r2SCAN gives Hf3TiO8 (space group I-42m) (on the lattice of Hf3ZrO8) a theoretical band gap of 3.82 eV.
PBE gives tetragonal Ag1 Sb3 V2 (space group P-4m2) a theoretical band gap of 0.00 eV.
r2SCAN+D3(BJ)-ATM predicts that orthorhombic Nb1 O4 V1 (space group Pmma) (+3% axial strain in the [010] direction) has a theoretical band gap of 0.00 eV.
PBEsol predicts that monoclinic Sc4 Se3 Te3 (space group C2) (shear strain of +2.4% between the [010] and [001] directions) has a theoretical band gap of 0.64 eV.